When Ca$_8$LaPd$_6$ (R-3) is calculated with DFT-r2SCAN, the CIELAB lightness L* is 77, the CIELAB a* (+ red, − green) is 1, the CIELAB b* is 13 and the C* value in CIELAB color space is 13.

When ZrTa$_2$ (P6$_3$/mmc) is calculated with DFT-r2SCAN, the formation energy is 0.06 eV per atom.

When Tl2Pb3USe6 (C2/m) is calculated with r2SCAN+rVV10, the mean Bader atomic volume of thallium is 29.4 Å3, the mean Bader atomic volume of lead is 27.1 Å3, the mean Bader atomic volume of uranium is 21.5 Å3 and the mean Bader atomic volume of selenium is 32.7 Å3.

We ran r2SCAN+rVV10 on Pb$_2$HgCrO$_6$ (P-1) and found that its electron effective mass m$_e$* (9° off the b-axis) is 1.6 mₑ, its electron effective mass at 19° from the normal to the bc plane is 7.5 mₑ and its electron mass 17° off the c-axis is 10 mₑ.

We ran DFT-r2SCAN on PdAu$_3$In (Cmcm) and found that its zz component of the Pd electric-field-gradient tensor in its principal axis system is -7.01 ×10²¹ V/m², its η of the EFG at Pd is 0.11, its Pd quadrupolar coupling constant C$_Q$ (absolute value) is 112 MHz, its highest ν$_{NQR}$(Pd) is 33.5 MHz, its zz component of the In electric-field-gradient tensor in its principal axis system is 3.00 ×10²¹ V/m² and its η of the EFG at In is 0.06.

We ran DFT-r2SCAN on Rh$_2$Al$_8$Ge (C2/m) and found that its formation energy is -0.43 eV per atom.

We ran DFT-r2SCAN on SrMg$_2$Zn$_4$ (I4/mmm) and found that its CIELAB lightness L* is 89, its CIELAB a* (+ red, − green) is -2, its CIELAB b* is 0.00 and its C* value in CIELAB color space is 2.

We ran r2SCAN+rVV10 shifted to the HSE06 gap on Li$_2$ZrCl$_6$ (lithium hexachlorozirconate) (R-3) and found that its ordinary-ray index of refraction at a wavelength of 589 nm is 1.90 and its refractive index at 589 nm for light polarized along c is 1.87.

When Sc$_2$H$_2$Br$_3$Cl (P3m1) is calculated with r2SCAN+rVV10, the in-plane (ab) hole effective mass is 1.8 mₑ and the effective mass of holes in the c direction is 0.93 mₑ.

We ran DFT-r2SCAN on Fe$_6$Al$_5$ (C2/m) and found that its magnetisation μ$_{0M}$ is 1.15 T and its degree of spin polarisation at the Fermi energy is -31 %.

When Cs$_3$La$_2$PuTe$_6$ (C2/m) is calculated with r2SCAN+rVV10 shifted to the HSE06 gap, the calculated excess of the optical onset over the energy gap is 0.52 eV, the optical absorption edge at 10 μm⁻¹ (direct transitions only) is 3.51 eV, the α at 589 nm (direct transitions only) is 0.00 per μm and the theoretical maximum power conversion efficiency of a 0.5 μm thick solar cell from direct absorption is 8.7 %.

When La$_3$Au$_5$ (Fdd2) is calculated with DFT-r2SCAN, the mean Bader effective charge Q$_B$ of La is 1.62 e and the mean Bader effective charge Q$_B$ of Au is -0.97 e.

We ran r2SCAN+rVV10 on PdSe$_8$Cl$_2$ (Pbca) and found that its smallest selenium–selenium separation d$_{min}$ is 2.31 Å and its first-neighbor distance r(Pd–Cl) is 2.32 Å.

When atacamite (dicopper chloride trihydroxide) is calculated with DFT-r2SCAN, the bandgap pressure coefficient α$_P$ is 6.1 meV/GPa, the calculated bandgap volume deformation potential α$_V$ is -0.44 eV, the calculated slope of the minimum direct gap vs. ln(V/V$_0$) is -0.24 eV, the volume dependence of the magnetic moment, ∂ln m/∂ln V is -0.03 and the inverse volume compressibility is 71.7 GPa.

We ran DFT-r2SCAN on Ni$_4$GeB (C2/c) and found that its B quadrupolar coupling constant C$_Q$ (absolute value) is 0.785 MHz and its highest ν$_{NQR}$(B) is 0.429 MHz.

We ran DFT-r2SCAN on Ca3YPd4 (P4/mmm) and found that its unscreened plasma frequency is 4.81 eV, its Fermi velocity v$_F$ (rms) is 7.78 ×10⁵ m/s, its figure of merit ρ$_{0λ}$ is 17.6 ×10⁻¹⁶ Ω m², its smallest intraband plasma frequency is 4.50 eV, its ω$_p$,max is 4.95 eV and its resistivity–mean free path product along the best axis is 16.0 ×10⁻¹⁶ Ω m².

We ran r2SCAN+U+rVV10 on Sr$_3$MnBr$_8$ (C222) and found that its hole effective mass along the a axis is 3.5 mₑ and its effective mass of holes in the c direction is 3.6 mₑ.

When Li$_4$FeAlO$_6$ (C2) is calculated with DFT-HSE06, the max abs(m) in Fe atomic spheres is 2.75 μB.

We ran DFT-r2SCAN on LaYFe$_2$Si$_4$ (Pm) and found that its calculated bandgap energy is 0.00 eV.

We ran DFT-r2SCAN on Mg3Pd3Sn (Cmmm) and found that its Im ε$_{inter}$ at ħω = 0.5 eV is 85, its Im ε$_{inter}$ at ħω = 0.75 eV is 42, its Im ε$_{inter}$ at ħω = 1 eV is 28, its Im ε$_{inter}$ at ħω = 1.25 eV is 21, its Im ε$_{inter}$ at ħω = 1.5 eV is 14 and its Im ε$_{inter}$ at ħω = 2 eV is 7.5.

We ran DFT-r2SCAN on Gd2Si2O7 (P41212) and found that its zz component of the Gd electric-field-gradient tensor in its principal axis system is -17.8 ×10²¹ V/m², its η of the EFG at Gd is 0.80, its Gd quadrupolar coupling constant C$_Q$ (absolute value) is 547 MHz, its highest ν$_{NQR}$(Gd) is 301 MHz, its zz component of the Si electric-field-gradient tensor in its principal axis system is -3.03 ×10²¹ V/m² and its η of the EFG at Si is 0.79.

We ran DFT-r2SCAN on Ti$_2$Mo$_4$Si$_5$ (Ibam) and found that its zz component of the Ti electric-field-gradient tensor in its principal axis system is -1.61 ×10²¹ V/m², its η of the EFG at Ti is 0.76, its Ti quadrupolar coupling constant C$_Q$ (absolute value) is 9.62 MHz and its highest ν$_{NQR}$(Ti) is 1.93 MHz.

We ran DFT-r2SCAN on TiFeRuIr (F-43m) and found that its 3d-projected electron count per Ti site in the occupied bands is 2.8, its normalized first moment of the occupied Ti 3d projected density of states about E$_F$ is -2.89 eV, its 3d-projected electron count per Fe site in the occupied bands is 6.4, its normalized first moment of the occupied Fe 3d projected density of states about E$_F$ is -4.10 eV, its 4d-projected electron count per Ru site in the occupied bands is 7.5 and its normalized first moment of the occupied Ru 4d projected density of states about E$_F$ is -2.76 eV.

We ran DFT-r2SCAN on LaRhSn (P-62m) and found that its 5s-projected electron count per Sn site in the occupied bands is 1.3, its normalized first moment of the occupied Sn 5s projected density of states about E$_F$ is -7.50 eV, its 5p-projected electron count per Sn site in the occupied bands is 2.7 and its normalized first moment of the occupied Sn 5p projected density of states about E$_F$ is -2.59 eV.